DFT results

formula, case, method, remark, "E_vac(modified) − E_vac(unmodified), each relative to the potential deep in the slab [eV]"
"reconstructed fluorinated rutile TiO2(110) surface exposing terminal and bridging F, following replacement of 5.2 O per nm² with 2 F each", in-plane supercell area: 1.15 nm2, rev-vdW-DF2//r2SCAN+rVV10, "a rebuilt layer, which a real surface needn't reach; sensitive to the slab's thickness", 0.31
"(0001) surface of β-Si3N4, bare then rearranged, with 4.0 sites per nm² where 2 N were replaced by 3 O", in-plane supercell area: 1.50 nm2, HSE06//r2SCAN+rVV10, "a rebuilt layer, which a real surface needn't reach", 0.59